rigid-ion Morse (force field) run on ordered Ge0.5Si0.5O2 (#113), -1.2% (100) biaxial strain finished: V/N = 8.8 Å³/atom
r2SCAN meta-GGA run on wurtzite SnC (#186) finished: V/N = 16.1 Å³/atom